formula & space group & theory & enthalpy of formation [eV/atom] \\
\hline
Rb2AlGaSiGe & Cm, monoclinic & DFT (PBEsol) & -0.09 \\